DFT results

At the r²SCAN level, Ba5OS4 (R-3m) shows a formation energy of -2.44 eV/atom. According to r²SCAN, Ge1 N3 Sr3 (#148) has a formation energy of -0.80 eV/atom. According to r2SCAN+rVV10, Ba1 I8 Na6 (#225) has a formation energy of -1.56 eV/atom. At the r²SCAN level, Bi1 O6 Sr3 (#148) shows a formation energy of -2.18 eV/atom. At the r²SCAN level, alpha-Ta₃Ge shows a formation energy of -0.31 eV/atom. At the r²SCAN level, Ag1 Ga1 S4 Zn2 (#121) shows a formation energy of -0.80 eV/atom. At the r2SCAN+rVV10 level, Cu1 Dy2 Ge4 O12 (#2) shows a formation energy of -2.34 eV/atom. At the r²SCAN level, In1 La2 Si2 (#55) shows a formation energy of -0.77 eV/atom. According to r²SCAN, Sn1 Te4 Zr1 (#36) has a formation energy of -0.65 eV/atom. At the r²SCAN level, Ti6Ga2N (P4/mmm) shows a formation energy of -0.75 eV/atom. According to r²SCAN, Gd5Pt3 (P63/mcm) has a formation energy of -0.98 eV/atom. According to r²SCAN, La1 O9 V3 (#20) has a formation energy of -2.83 eV/atom. At the r2SCAN+rVV10 level, GeSe (Cmcm) shows a formation energy of -0.16 eV/atom. As measured, GeSe (Pnma) has a formation enthalpy of -50.3 kJ/mol, or -0.261 eV/atom (298.15 K, fluorine combustion calorimetry). At the r²SCAN level, Fe5Ir3 (Cmmm) shows a formation energy of -0.17 eV/atom. According to r²SCAN, Ag2 Ba1 S4 Si1 (#121) has a formation energy of -1.07 eV/atom. At the revTPSS level, Ge1 Mn5 (#65) shows a formation energy of -0.14 eV/atom. According to r²SCAN, Ga-1212 (Sr₂YCu₂GaO₇) has a formation energy of -2.37 eV/atom. According to r²SCAN, S4 Se4 Si1 V4 (#216) has a formation energy of -0.99 eV/atom. According to r²SCAN, Dy6InS4 (C2/m) has a formation energy of -1.71 eV/atom. At the r2SCAN+rVV10 level, ordered CdSnAs₁.₅P₀.₅ (#5) shows a formation energy of -0.18 eV/atom. According to r²SCAN, ordered CaTe₀.₂S₀.₈ (#139) has a formation energy of -2.29 eV/atom. According to r²SCAN, O4 Sn1 Zr1 (#65) has a formation energy of -2.76 eV/atom. According to r2SCANh, Ge1 O5 Pb3 (#4) has a formation energy of -1.46 eV/atom. At the r²SCAN level, Al3 Fe8 (#166) shows a formation energy of -0.17 eV/atom. According to r²SCAN, hexagonal PuGa₃ has a formation energy of -0.47 eV/atom. At the r²SCAN level, V4GaC2 (P63/mmc) shows a formation energy of -0.58 eV/atom. According to r²SCAN, wurtzite beryllium oxide (#186) has a formation energy of -2.98 eV/atom. In the lab, it shows a formation enthalpy of -610.9 kJ/mol, or -3.166 eV/atom (hexagonal, 293 K). At the r2SCAN+rVV10 level, calcium plumbate (#55) shows a formation energy of -2.43 eV/atom. According to r²SCAN, Al5 Mn24 (#217) has a formation energy of -0.05 eV/atom. At the HSE level, SrZn2N2 (P-3m1) shows a formation energy of -0.29 eV/atom. At the HSE level, BaAuO2 (C2/m) shows a formation energy of -1.45 eV/atom. At the r²SCAN level, Al1 Ta1 Zn2 (#123) shows a formation energy of -0.21 eV/atom.